First-principles data

Within r2SCAN with semicore states, an O atom (bonded to 3 In and 1 Zn at 1.98 to 2.40 Å) in reduced-density amorphous InGaZnO4 (ρ = 5.53 g cm⁻³) (pristine, quenched model 6) (remark: such values missed their lab check; a learned potential made the glass) is found to have a ¹⁷O quadrupole coupling constant (C_Q) of 3.90 MHz.